Computed values

WOCl4 (I4), holes by r2SCAN + spin-orbit coupling (remark: The holes are so heavy that they may hop rather than move in bands, which the calculation assumes) => peak τ-scaled power factor σS²/τ at 300 K 11 ×10¹⁰ W/(m K² s), peak τ-scaled power factor σS²/τ at 600 K 10 ×10¹⁰ W/(m K² s), peak τ-scaled power factor σS²/τ at 900 K 13 ×10¹⁰ W/(m K² s)